formula, functional, remark, ΔE of reaction with adsorbates at infinite separation [eV]
reaction TiBr4* + Si* → TiBr3* + SiBr* on Si/Ti-terminated C54-TiSi2(131) (axes a < b < c), rev-vdW-DF2, this method puts whole depositions too far uphill, 0.54